{"compound": "ErPt6Ga3 intermetallic", "space_group": "R-3c", "method": "r²SCAN", "shear modulus [GPa]": 50, "Young's modulus [GPa]": 136}
{"compound": "La6Ti5TcSb5AsO36", "space_group": "C2", "method": "HSE06", "calculated band gap [eV]": 3.16}
{"compound": "Sr2ThSi4O12(111) slab", "space_group": "P4/nbm", "method": "PBEsol", "surface energy [J/m²]": 1.28}
{"compound": "AgGeTeO6", "space_group": "C2", "method": "HSE06", "calculated band gap [eV]": 1.96}
{"compound": "thorium tungsten cobalt silicide (ThWCoSi2)", "space_group": "Cccm", "method": "r²SCAN", "calculated band gap [eV]": 0.00}
{"compound": "AlSiS3", "space_group": "P-1", "method": "optB86b-vdW", "energy of formation [eV per atom]": -0.79}
{"compound": "NiPd7In2Al2 intermetallic", "space_group": "Pm", "system": "(210) facet", "method": "RPBE", "remark": "on the Pd3Al2 side of (210), C nearest to Pd, O to Al", "barrier to splitting gaseous CO2 in RPBE [eV]": 0.51}
{"compound": "nickel iridium boride (Ni15Ir8B6)", "space_group": "Fm-3m", "method": "r²SCAN", "energy of formation [eV per atom]": -0.12}
{"compound": "B31 NiSi", "method": "r²SCAN", "shear modulus [GPa]": 92, "Young's modulus [GPa]": 236, "observed": "NiSi (Pnma): Young's modulus 132 GPa (average in polycrystalline thin film)"}
{"compound": "strontium lutetium scandium oxide (Sr3LuScO6)", "space_group": "C2", "system": "(110) facet", "method": "r²SCAN", "surface energy [J/m²]": 0.65}
{"compound": "Na23Nb8O32", "space_group": "P1", "method": "r²SCAN", "bulk modulus [GPa]": 69}
{"compound": "nickel tin antimonide (Ni6SnSb)", "space_group": "P-6m2", "system": "(10-10) facet, slab: large", "method": "RPBE", "adsorption energy of H by RPBE [eV]": -0.44, "adsorption energy of Cl by RPBE [eV]": -0.59, "adsorption energy of H less that of Cl by RPBE [eV]": 0.15}